First-principles data

According to r2SCAN, a Zn atom (neighbours O at 1.96, 2.00 and 2.03 Å; H at 1.57 Å; nearest metal Zn at 2.72 Å; 1.57 Å from the defect) at an O vacancy holding one H (charge +1; as H on metal; the missing O was bonded to 1 In, 1 Ga and 2 Zn; nearest metals Ga at 2.0 Å, Zn at 2.2 Å, Zn at 2.4 Å, In at 3.0 Å and Ga at 3.1 Å) in InGaZnO4 (amorphous) (remark: such values missed their lab check; a learned potential made the glass) has a quadrupole coupling C_Q of ⁶⁷Zn of -18.3 MHz and a field-gradient asymmetry η of 0.74.